HfS5SeSn2 in Cm, No. 8 was studied in rev-vdW-DF2, where its electron effective mass equals 0.71 mₑ.

Within GGA-PBEsol, Y2TaNbO8 in C222 (remark: doubtful) is found to have an electron effective mass of 0.48 mₑ.

A sheet of HfTiS4 in P2/m (1 layer) was studied in LDA (remark: doubtful), where its electron effective mass equals 0.35 mₑ.

Within PW91, PbSSnTe in R3m, No. 160 (remark: doubtful: the gap is so narrow that the bands may be inverted) is found to have an electron effective mass of 0.12 mₑ.

A 2D sheet of SSeW in P-3m1, No. 164 (2 layers) was studied in rev-vdW-DF2, where its electron effective mass equals 0.59 mₑ.

Within r2SCAN+D3(BJ)-ATM, a 2D sheet of S3SeSn2 in Cm, No. 8 (1 layer) (remark: doubtful) is found to have an electron effective mass of 0.36 mₑ.

Within optB88-vdW, HfS8Sn2Zr in Pm, No. 6 is found to have an electron effective mass of 0.74 mₑ.

Within r²SCAN, a 2D sheet of Mo2SSe3Te4W2 is found to have an electron effective mass of 0.50 mₑ.

Al4As3N in I-42m, No. 121 was studied in rev-vdW-DF2, where its electron effective mass equals 0.15 mₑ.

Within revPBE, AlO3Sc in R-3c, No. 167 is found to have an electron effective mass of 2.07 mₑ.

O4SiTi in F-43m, No. 216 was studied in PBEsol+U (remark: doubtful), where its electron effective mass equals 4.75 mₑ.

Within GGA-PBEsol, Al2GaLi3O6 in C2/m, No. 12 is found to have an electron effective mass of 0.52 mₑ.

BaO6PbTi2 in I4mm, No. 107 was studied in LDA (remark: doubtful), where its electron effective mass equals 0.62 mₑ.

Ge2N8SiSnZn4 in P1, No. 1 was studied in GGA-PBEsol, where its electron effective mass equals 0.18 mₑ.

O4SiSn in C2, No. 5 was studied in GGA-PBEsol, where its electron effective mass equals 0.63 mₑ.

AgBr4Ga in Cmcm, No. 63 was studied in PBE+D3(BJ), where its electron effective mass equals 0.45 mₑ.